Simulation summary

HSE06 on r²SCAN+rVV10 geometries gives R3c LiNbO3 with a 180° domain wall on (11-20) (the Y wall) (remark: not checked against measurements) a wall energy of 174.7 mJ/m².